Calculated properties

Formula	Symmetry	System	Theory	Remark	Result
Sn6InNi4	I-42m	(0 0 1) facet, 4.7 Å film	DFT (PBEsol)	-	calculated VBM–CBM gap 0.00 eV
ZnNiCoGe	F-43m	(1 1 0) facet, 6.0 Å film	PBEsol+DMFT	-	maximum dynamically screened moment of a d shell in the paramagnetic state 0.364 μB; max. instantaneous d moment 1.440 μB; mass enhancement factor 1.545
2H-CuScO2	P6_3/mmc	substitutional niobium impurity at the copper site, 1 in 8	DFT (PBEsol)	-	net spin magnetic moment per cell 2 μB
AlB3N4	R3m	-	BEEF-vdW	doubtful: it includes the strain energy of another functional's geometry	heat of formation -0.92 eV/atom